Simulation summary

DD-RSH-CAM run on alpha-alumina, Cu_Al defect finished: Cu–O nearest-neighbour bond length for charge -1 = 1.91 Å, Δr(Cu) from the lattice site, q = -1 = 0.09 Å, Cu–O nearest-neighbour bond length for charge -2 = 1.94 Å, Δr(Cu) from the lattice site, q = -2 = 0.53 Å